GGA-PBE predicts that zinc monosulfide (P63/mmc) has an energy relative to the P63mc (form 1) structure of 335.5 meV/atom. WC predicts that 6H-carborundum (started as P63mc (form 2)) (remark: doubtful: it includes the strain energy of another functional's geometry) has an energy relative to the P63mc (form 1) structure of -0.28 meV/atom.